Calculations on an O atom (bonded to 2 Ga; to 3 Ga without the defect; 1.86 Å from the defect) at interstitial H (charge -1; as a hydroxyl; nearest metals Ga at 2.5 Å, Ga at 2.5 Å, Ga at 2.8 Å, Ga at 2.9 Å and Ga at 3.1 Å) in a-Ga2O3 with HSE06 on r2SCAN geometries (remark: such values missed their lab check; a learned potential made the glass; metals trap two of the electrons; the sign means little, as η is near 1) yield a quadrupole coupling C_Q of ¹⁷O of 4.67 MHz.